DFT results

| crystal | symmetry | functional | result |
|---|---|---|---|
| Sr2FeHfO6 | I-4c2 | PBE+U | maximum on-site magnetic moment 3.21 μB; magnetic polarization J 0.36 T; FM stabilisation energy against the most favourable competing order 1 meV per magnetic atom |
| Nb₃Co₃N | Fd-3m, No. 227 | PBEsol | maximum on-site magnetic moment 0.67 μB; magnetic polarization J 0.13 T; absolute spin polarisation at the Fermi level 10 %; FM stabilisation energy against the most favourable competing order 9 meV per magnetic atom |